Q: What does RPBE//rev-vdW-DF2 give for CH3O adsorbed on Mo(110) with an I precoverage of 6.2 nm⁻² (supercell area of 1.12 nm²) (remark: the same calculation in rev-vdW-DF2 missed its lab check on clean surfaces)?
A: The formation energy (gas-phase references: CH4, H2O, H2) is 0.99 eV and the shift in adsorption energy vs. the clean surface (positive if weaker) is 0.68 eV.

Task: estimate the r2SCAN+rVV10//rev-vdW-DF2 result for HCOO adsorbed on Ru(0001) precovered with 5.9 CO per nm² (1.02 nm² cell) (remark: the same calculation in rev-vdW-DF2 missed its lab check on clean surfaces).
Answer: formation energy (gas-phase references: H2O, CH4, H2) 0.71 eV and shift in adsorption energy vs. the clean surface (positive if weaker) -0.02 eV